Crystal	Space group	System	Theory	Remark	Result	measured
BeCl<sub>2</sub>	P-4m2	-	r2SCAN+rVV10	-	bulk modulus K 26 GPa	-
ordered SnAs<sub>1.5</sub>P<sub>0.5</sub>	Imm2	(001) surface plane	DFT-r2SCAN	-	γ<sub>surf</sub> 0.10 J/m^2	-
MnTaTe	F-43m	-	r2SCAN+rVV10	-	bulk modulus K 190 GPa	-
wurtzite-stannite Cu2ZnGeS4	-	-	DFT-r2SCAN	-	phononic thermal conductivity κ<sub>ph</sub> parallel to the crystallographic a axis at 300 K from the BTE at the r2SCAN level 8.99 W m-1 K-1; BTE-calculated b-direction phonon thermal conductivity κ<sub>ph</sub> at 300 K in r2SCAN 7.64 W m-1 K-1; lattice thermal conductivity along [001] at 300 K obtained by solving the BTE with r2SCAN force constants 9.33 W m-1 K-1; phonon mean free path at 50% cumulative lattice thermal conductivity at 300 K (BTE, r2SCAN) 179.5 nm; directionally averaged lattice thermal conductivity κ<sub>l</sub> at 300 K for a monoisotopic composition (Peierls–Boltzmann equation, r2SCAN) 8.74 W m-1 K-1; four-phonon scattering fraction for heat-carrying modes at 300 K from the Boltzmann transport equation with r2SCAN 13.1 %	-
ScHfPd6	Fm-3m	(100) surface	DFT-r2SCAN	-	γ<sub>surf</sub> 2.03 J/m^2	-
LiNbO<sub>2</sub>	P6<sub>3</sub>/mmc	temperature: 300, grain: 20	Boltzmann equation in PET-MAD, on a structure that the potential relaxed and DFT didn't	-	average lattice thermal conductivity at 300 K from the Boltzmann transport equation with a machine-learned potential 13.65 W m-1 K-1; lattice thermal conductivity (LTC) along the highest-LTC direction, MLFF-based BTE, 300 K 18.01 W m-1 K-1; phonon thermal conductivity κ<sub>ph</sub> in the direction where it is lowest, from the Boltzmann equation with an ML potential at 300 K 4.94 W m-1 K-1; MLIP-based Boltzmann-transport lattice thermal conductivity anisotropy (highest/lowest direction) at 300 K 3.65; isotropic average of κ<sub>l</sub> at 300 K in the absence of isotopic disorder (MLFF-based Boltzmann transport calculation) 13.73 W m-1 K-1; average phonon linewidth-to-frequency ratio at 300 K from the Boltzmann transport equation with a machine-learned interatomic potential 2.48 %	-
TiV2O7	P21/c	-	r2SCAN+U	-	G 22 GPa; Young's modulus E 56 GPa	-
CrO<sub>2</sub>	Pbca	-	r2SCAN+U	-	total magnetic moment per atom 0.67 μB/atom	CrO2 (P42/mnm): saturation moment per atom 0.67 μB (approximate)
Sc<sub>3</sub>Mg<sub>7</sub>N<sub>2</sub>	P6<sub>3</sub>/mmc	-	DFT-r2SCAN	-	V/N 19.1 Å^3/atom	-
Zn3ZrSb8O17	P1	-	DFT-HSE06	-	calculated minimum direct band gap 2.79 eV	-
Ti<sub>8</sub>CN<sub>7</sub>	Fm-3m	-	r2SCAN with the coupling to phonons	-	r2SCAN Sommerfeld coefficient 23.49 mJ/(mol K²)	-
BeGeN<sub>2</sub>	Pmc2<sub>1</sub>	temperature: 300	Boltzmann equation in r2SCAN	-	isotropic average of the lattice thermal conductivity tensor at 300 K (Boltzmann transport, r2SCAN meta-GGA) 87.09 W m-1 K-1; lowest directional κ<sub>L</sub> at 300 K (r2SCAN) 65.2 W m-1 K-1; r2SCAN Boltzmann-transport lattice thermal conductivity anisotropy (highest/lowest direction) at 300 K 1.96; average relative linewidth ⟨Γ/ω⟩ at 300 K from the r2SCAN phonon Boltzmann equation 0.24 %; proportion of κ<sub>L</sub> due to wave-like phonon tunnelling at 300 K (Boltzmann equation, r2SCAN) 0.11 %	-
Ca3MgAl6O12	R3m	-	r2SCAN, Reuss's bound at 300 K	-	Reuss bulk modulus K<sub>R</sub> at 300 K (r2SCAN) 52.4 GPa	-
NaSr2Y2AsS4	C2/m	carriers: holes	HSE06 with spin-orbit coupling where it matters, at 300 K	-	density of states effective mass of holes calculated with the HSE06 hybrid functional 0.93 m_e	-
Na<sub>9</sub>RhSi<sub>6</sub>O<sub>18</sub>	R3c	-	r2SCAN+rVV10	-	total magnetic moment per atom 0.00 μB/atom	-
Sc<sub>2</sub>ZrC<sub>4</sub>	P4/mmm	-	DFT-PBEsol	-	bulk modulus K 172 GPa	-
La<sub>4</sub>Ni<sub>2</sub>O<sub>9</sub>	P2/c	-	r2SCAN+U	-	V/N 12.8 Å^3/atom	-
BaNb<sub>3</sub>O<sub>6</sub>	P-62m	spin-orbit: if heavy	linear response in r2SCAN	-	electron-phonon coupling strength from r²SCAN with any correction for spin-orbit interaction 0.26	-
Dy<sub>2</sub>MgGe<sub>2</sub>	P4/mbm	-	DFT-r2SCAN	4f moments left out	total magnetic moment per atom 0.00 μB/atom	-
Cs<sub>2</sub>InAlSe<sub>4</sub>	C2/c	temperature: 300	Boltzmann equation in r2SCAN	-	isotropic average of the lattice thermal conductivity tensor at 300 K (Boltzmann transport, r2SCAN meta-GGA) 0.49 W m-1 K-1; lowest directional κ<sub>L</sub> at 300 K (r2SCAN, phonon BTE) 0.32 W m-1 K-1; r2SCAN Boltzmann-transport lattice thermal conductivity anisotropy (highest/lowest direction) at 300 K 1.82; r2SCAN average phonon linewidth-to-frequency ratio at 300 K 3.4 %; r2SCAN coherence fraction κ<sub>C</sub>/(κ<sub>P</sub> + κ<sub>C</sub>) at 300 K 24 %	-
AgCuO<sub>2</sub>	I4<sub>1</sub>/a	-	r2SCANh	-	E<sub>f</sub> -0.43 eV atom⁻¹	-
K2Ge2Se3	C2/m	-	r2SCAN+rVV10	-	bulk modulus K 27 GPa	-
Ru<sub>2</sub>ZrGe	Fm-3m	-	DFT-HSE06	-	calculated minimum direct band gap 0.70 eV	-
monoclinic HfO<sub>2</sub>	P2<sub>1</sub>/c	wavelength: 213, thickness: 1200, diameter: 40, bias: 3, gap: HSE06, bands: hse06	a photodiode's simulation (drift-diffusion, with HSE06's gap and carriers and r2SCAN's spectrum)	-	bandwidth (BW) as a photodiode 4.85 GHz; QE at 213 nm 88 %; efficiency-bandwidth product 4.28 GHz; saturation photocurrent density 2207.8 A/cm²	-